formula & symmetry & functional & formation energy [eV per atom] \\
\hline
Y4Ru3In & P4/mmm & DFT (r2SCAN) & -0.37 \\
Na4HoNp3N8 & C2/m & DFT (r2SCAN) & -1.14 \\
Nb2AuGa & P4/mmm & DFT (r2SCAN) & -0.27 \\
Sc2CuZn5 & Cmcm & DFT (r2SCAN) & -0.26 \\
TaRuRh2 & P4/mmm & DFT (r2SCAN) & -0.50 \\
BaPt2ZnGa & I-4m2 & DFT (r2SCAN) & -0.78 \\
Ni5Rh3 & I-4m2 & DFT (r2SCAN) & 0.01 \\
NiCo3Cr8S16 & R3m & DFT (r2SCAN) & -0.92 \\
LaRh2Al9 & I41/amd & DFT (r2SCAN) & -0.64 \\
Na3TiF6 & P21/c & r2SCAN+U & -3.31 \\
CeYGeCl2 & P3m1 & r2SCAN+rVV10 & -1.92 \\
Ba3Au4In7 & C2/m & DFT (r2SCAN) & -0.60 \\
Nb2FeRuSb2 & Pm & DFT (r2SCAN) & -0.38 \\
Y2Zn3 & Fdd2 & DFT (r2SCAN) & -0.35 \\
ScP2S6 & R3 & r2SCAN+rVV10 & -0.70 \\
Ca2La2MgTi3O12 & P21/c & DFT (r2SCAN) & -3.48 \\
Cs2Pt(SeO3)2 & C2/m & DFT (r2SCAN) & -1.15 \\
Ti4NbMn & C2/m & DFT (r2SCAN) & 0.01 \\
Fr2MnVS4 & C2/c & r2SCAN+rVV10 & -1.32 \\
SrIn2Cl4 & C2/m & r2SCAN+rVV10 & -1.75 \\
LaBiO2Te & I4mm & DFT (r2SCAN) & -2.11 \\
BaMg2F6 & P4/mmm & DFT (r2SCAN) & -3.92 \\
KScPuCl6 & P-31c & r2SCAN+rVV10 & -2.40 \\
Rh2SbAs & Pmn21 & DFT (r2SCAN) & -0.50 \\